Calculated properties

When a neutral Al_P center in Zr6Al2P [P31m] (54-site supercell) is calculated with MS1, the DOS within ~0.4 eV of EF is 1.004 states/eV per atom.
We ran LDA on a neutral Au vacancy in PtAu4 [I4/m] (30-atom cell) and found that its DOS within ~0.4 eV of EF is 0.382 states/eV per atom.
We ran SOGGA on YbCuPbSe3 [Cmcm] and found that its DOS within ~0.4 eV of EF is 0.656 states/eV per atom.
When TiVO4 [I41md] is calculated with GGA-PBEsol, the DOS within ~0.4 eV of EF is 0.337 states/eV per atom, the near-EF spin polarization is 79.74 %, the largest local magnetic moment (spin contribution) is 0.944 μ_B and the E_mix (ref. VO2 and TiO2, both P42/mnm) is 18.55 meV atom⁻¹.
We ran GGA-PBEsol on Sr7In3O2 [P2/m] and found that its DOS within ~0.4 eV of EF is 0.484 states/eV per atom.
We ran LDA on a Sb_As center (site 2 of 2) in Y8GeAs4S3 [R-3m] (1 out of 8) and found that its DOS within ~0.4 eV of EF is 0.248 states/eV per atom.
We ran GGA-PBEsol on Cr4AlB6 MAB phase and found that its DOS within ~0.4 eV of EF is 0.527 states/eV per atom.
When a Br_S center (site 2 of 4) in ZrSn3S6Te2 [Cm] (1 out of 12) is calculated with HSE, the DOS within ~0.4 eV of EF is 0.155 states/eV per atom.
We ran GGA-PBEsol on Sb substituting for Bi in Ga2SnBi2 [I4/mmm] (1 in 10) and found that its DOS within ~0.4 eV of EF is 0.531 states/eV per atom.
When a Hf_Y center in MgY2Rh4P3 [C222] (1 out of 6) is calculated with TM, the DOS within ~0.4 eV of EF is 0.452 states/eV per atom.
We ran r2SCAN+rVV10 on Mo substituting for Ta in TaRhCo4 [F-43m] (1 in 4) (remark: doubtful) and found that its DOS within ~0.4 eV of EF is 0.978 states/eV per atom, its near-EF spin polarization is -58.15 %, its total spin magnetic moment of the cell is 28.21 μ_B and its largest local magnetic moment (spin contribution) is 1.891 μ_B.
We ran r²SCAN on Ir5Sn7 [I4mm] and found that its DOS within ~0.4 eV of EF is 0.354 states/eV per atom.
When an As_Se center (site 1 of 3) in TaSn3S4Se4 [Pm] (1 out of 8) is calculated with r2SCAN+D3(BJ)+SOC, the DOS within ~0.4 eV of EF is 0.155 states/eV per atom.
We ran r²SCAN on a neutral V_Cu center (next to 12 Cu) in AgCu9 [P4/m] (30-site supercell) and found that its DOS within ~0.4 eV of EF is 0.281 states/eV per atom.
When BaRu2AsP [I4mm] is calculated with HSE12s, the DOS within ~0.4 eV of EF is 0.253 states/eV per atom.
When PtPdSn4 [P4/mmm] is calculated with HSE, the DOS within ~0.4 eV of EF is 0.313 states/eV per atom.